compound	space group	system	functional	vacuum work function [eV]
(001) Sn<sub>7</sub>Co<sub>2</sub>La<sub>3</sub> surface	Cmmm	top layer LaCo<sub>2</sub>Sn<sub>4</sub>, then La<sub>2</sub>Sn<sub>3</sub>	r2SCAN	4.2
(112) Ni<sub>2</sub>LaAsN surface	Cmcm	top layer Ni, then As	r2SCAN	3.5
(001) Ni<sub>2</sub>BiSr<sub>5</sub>O<sub>10</sub> surface	I4/mmm	top layer SrBiO<sub>2</sub>, then O	r2SCAN	3.1
(111) Ru<sub>2</sub>TiSc surface	Fm-3m	top layer a half layer of Ru, then Sc	r2SCAN	3.6
(0001) SnPdPr surface	P-62m	top layer Pr<sub>3</sub>Pd, then Pd<sub>2</sub>Sn<sub>3</sub>	r2SCAN	3.0
DyGe₂Pt₂(112) surface	P4/nmm	PtGe termination above Dy₂Pt₂Ge₂	r2SCAN	4.3
(101) Mg<sub>2</sub>BaGe<sub>2</sub> surface	I4/mmm	top layer a half layer of Ba, then Mg	r2SCAN	2.0
(110) PdBi<sub>3</sub>O<sub>7</sub> surface	C222<sub>1</sub>	top layer 2 O, then 2 O and 2 Bi	r2SCAN	6.1
(001) ordered W<sub>0.75</sub>Mo<sub>0.25</sub> surface	Immm	top layer WMo, then 2 W	r2SCAN	4.7
(110) quaternary Heusler GaCoFeCr surface	F-43m	top layer GaCoFeCr, then GaCoFeCr	r2SCAN	4.7
(100) ordered Sn<sub>0.25</sub>Ge<sub>0.75</sub> surface	P-4m2	top layer a half layer of Ge, then SnGe	r2SCAN	4.8
Fe3Ni	R-3m	(10-11) surface, ending in 2 Fe over FeNi	r2SCAN	4.0